Simulation summary

| formula | system | functional | remark | result |
|---|---|---|---|---|
| disordered RuO$_2$/Ru(0001) with 3.8 OH nm⁻², a stand-in for ruthenium's native oxide | MoCl5 adsorbed, lateral cell area: 1.57 nm² | r2SCAN+rVV10 | includes a change of the surface's moments; includes a rearrangement of the surface; one patch of a glass that a learned potential made | shortest distance from the molecule's Mo to the surface's O 1.87 Å; shortest distance from the molecule's Cl to the surface's Ru 2.32 Å; shortest distance from the molecule's Cl to the surface's H 2.20 Å; elongation of the molecule's most stretched Mo-Cl bond on adsorption 16 %; net Bader charge of the adsorbed molecule -0.17 e |
| native oxide of tungsten, modeled as amorphous WO$_3$ with 4.1 OH per nm² | MoCl5 adsorbed, lateral cell area: 1.46 nm² | r2SCAN+rVV10 | one patch of a glass that a learned potential made | shortest distance from the molecule's Mo to the surface's O 1.78 Å; shortest distance from the molecule's Cl to the surface's W 2.46 Å; shortest distance from the molecule's Cl to the surface's H 2.29 Å; elongation of the molecule's most stretched Mo-Cl bond on adsorption 17 %; net Bader charge of the adsorbed molecule -0.25 e |
| hydroxylated m-ZrO$_2$(-111) with 4.5 bridging OH/nm² | MoO2Cl2 adsorbed on a full inhibitor layer of butanethiol (bound by BuSH + OH* → C4H9S* + H2O; 3.0 per nm²), less one molecule per cell,, lateral cell area: 1.33 nm² | r2SCAN+rVV10 | - | shortest distance from the molecule's Mo to the surface's O 2.22 Å; shortest distance from the molecule's Cl to the surface's Zr 2.69 Å; shortest distance from the molecule's Mo to an inhibitor's S 2.46 Å; height of the precursor's Mo above the undisturbed layer's top heavy atom -2.9 Å; net Bader charge of the adsorbed molecule -0.38 e |
| a-HfO$_2$ slab with 6.7 surface OH per nm² | MoCl5 adsorbed, lateral cell area: 1.19 nm² | r2SCAN+rVV10 | includes a rearrangement of the surface; one patch of a glass that a learned potential made | shortest distance from the molecule's Mo to the surface's O 1.77 Å; shortest distance from the molecule's Cl to the surface's Hf 2.70 Å; shortest distance from the molecule's Cl to the surface's H 2.26 Å; elongation of the molecule's most stretched Mo-Cl bond on adsorption 14 %; net Bader charge of the adsorbed molecule -0.58 e |
| methyl-functionalized amorphous SiO$_2$ (model of SiOCH) with 2.8 Si-CH$_3$/nm² and 1.4 OH/nm² | MoO2Cl2 adsorbed on a full inhibitor layer of acetic acid (bound by AcOH + OH* → C2H3O2* + H2O; 0.7 per nm²), lateral cell area: 1.45 nm² | r2SCAN+rVV10 | one patch of a glass that a learned potential made; the slab may have a lower form | shortest distance from the molecule's Mo to the surface's O 2.77 Å; height of the precursor's Mo above the undisturbed layer's top heavy atom 0.3 Å; net Bader charge of the adsorbed molecule -0.01 e |
| (0001) surface of β-Si$_3$N$_4$ with 6.0 OH and 6.0 NH groups per square nanometre | MoOF4 adsorbed, lateral cell area: 1.50 nm² | r2SCAN+rVV10 | includes a surface proton's move; the slab has a lower form | shortest distance from the molecule's Mo to the surface's O 1.94 Å; shortest distance from the molecule's F to the surface's H 1.71 Å; elongation of the molecule's most stretched Mo-F bond on adsorption 11 %; net Bader charge of the adsorbed molecule -0.33 e |
| a-Al$_2$O$_3$ slab with 7.2 surface OH per nm² | MoO2Br2 adsorbed, lateral cell area: 1.11 nm² | r2SCAN+rVV10 | includes a surface proton's move; one patch of a glass that a learned potential made; the slab has a lower form | shortest distance from the molecule's Mo to the surface's O 2.11 Å; elongation of the molecule's most stretched Mo-Br bond on adsorption 6 %; net Bader charge of the adsorbed molecule -0.18 e |